Calculated properties

r2SCAN predicts that Ca2GdO3 (P-3m1) has a bulk modulus B of 129 GPa.
r2SCAN predicts that BaZnS2 (Pnma) has a bulk modulus B of 53 GPa.
r2SCAN predicts that Cs₃Pt₆Ge₄Si₂ (Fmmm) has a bulk modulus B of 35 GPa.
r2SCAN predicts that MgPt₃ZnB (P2₁3) has a bulk modulus B of 195 GPa.
r2SCAN predicts that K₄Cu₃NiS₅ (Pm) has a bulk modulus B of 20 GPa.
r2SCAN predicts that ordered chalcopyrite ZnSnP₂ has a bulk modulus B of 74 GPa. In the lab, ZnSnP2 (I-42d) shows a bulk modulus of 69.4 GPa (chalcopyrite, 298 K).
r2SCAN+rVV10 gives K₁₂Zn₆OTe₁₁ (Cm) a bulk modulus B of 21 GPa.
r2SCAN gives La₂Mn₃O₉ (C2/m) a bulk modulus B of 196 GPa.